Simulation summary

| formula | space group | system | expt. | functional | result |
|---|---|---|---|---|---|
| stannite Cu2ZnGeS4 | I-42m, #121 | - | - | HSE | enthalpy of formation -0.59 eV per atom |
| MgGeN2 | R-3m | -1% uniaxial strain along [11-20] | unstrained MgGeN2 (Pna21): density = 4.41 g/cm³ (X-ray density, X-ray powder diffraction) | GGA-PBEsol | lattice parameter a 2.963 Å; c-axis length 14.93 Å; mass density 5.521 g/cm3; avg. NN distance r_NN 2.067 Å; shortest bond length from Ge to its first coordination sphere 2.027 Å; d_max from Ge to its first coordination shell 2.052 Å |